First-principles data

## low-density a-InGaZnO$_4$ model with ρ = 4.75 g·cm⁻³, In atom (neighbours O at 2.06, 2.12 and 2.12 Å; nearest metal Zn at 3.10 Å; 1.82 Å from the defect) with the most spin in its sphere at an O vacancy (charge +1; the missing O was bonded to 1 In, 1 Ga and 1 Zn; nearest metals In at 1.8 Å, Zn at 2.0 Å, Ga at 2.8 Å, In at 3.6 Å and Zn at 4.0 Å)
r²SCAN results
remark: not checked against measurements; a learned potential made the glass; this method's Ga and In couplings were 30 to 70% too small in two measured radicals; the isotropic part lacks core polarization; this form is never the stable one in HSE06
isotropic hyperfine interaction with the indium-115 nucleus: 3997 MHz
principal value of A(¹¹⁵In) with the smallest magnitude: 3889 MHz
¹¹⁵In A-tensor principal value (middle by absolute value): 3891 MHz
principal hyperfine parameter A$_{ii}$ of ¹¹⁵In (largest in magnitude): 4209 MHz